DFT (PBEsol) run on Al4B2N4AsP (Cm, No. 8) (remark: doubtful) finished: εs = 11.6
DFT (PBEsol) run on ordered Mg0.25Zn0.75Se0.5S0.25Te0.25 (Cm, No. 8) (remark: doubtful) finished: εs = 9.9